At the r2SCAN+rVV10 level, Pb3ZrO5 [P-1] shows a net magnetization of 0.00 μB/atom.
At the r²SCAN level, calcite-type GaBO3 [R-3c] shows an enthalpy of formation of -2.34 eV per atom.
At the r²SCAN level, rock-salt CaTe [Fm-3m] shows a calculated min. direct gap of 3.06 eV.
At the r2SCAN+rVV10 level, AlCrO4F [P63/mmc] shows an enthalpy of formation of -2.50 eV per atom.
At the r²SCAN level, Be3WO6 [R3] shows a calculated electronic band gap of 4.20 eV.
According to r²SCAN, FeSn2Ge [Cmce] has a crystallographic density D_x of 7.35 g/cc, a ΔE vs. competing phases of 186 meV atom⁻¹, a cohesive energy of 3.61 eV per atom and a density of states at the Fermi level of 0.40 per eV per atom.
According to r²SCAN, Ta6Ti8N11 [R-3m] has an enthalpy of formation of -1.58 eV per atom.
At the r2SCAN+U level, FeZrO4 [P21/c] shows a crystallographic density D_x of 5.43 g/cc and a ΔE vs. competing phases of 108 meV atom⁻¹.
According to r²SCAN, InCo2Th2 (210) [P4/mbm] (ISPIN = 1) (remark: perhaps lowered by a distortion) has an E_surf of 1.30 J m⁻².
At the r2SCAN+rVV10 level, HfMn2Se4 [Pbam] shows an enthalpy of formation of -1.16 eV per atom.
According to r²SCAN, Zn3Be3P4 [P-43m] has a bulk modulus K of 86 GPa.
At the r2SCAN+U+rVV10 level, SnCoY2O6 [R3] shows a crystallographic density D_x of 5.98 g/cc and a ΔE vs. competing phases of 75 meV atom⁻¹.